strontium nickel oxide (Sr₂NiO₃) (Immm) | HSE | calculated least direct gap 2.86 eV | calculated band gap with spin-orbit coupling 2.75 eV
copper(II) chromate (P1̄) | r2SCAN+U+rVV10 | calculated least direct gap 1.87 eV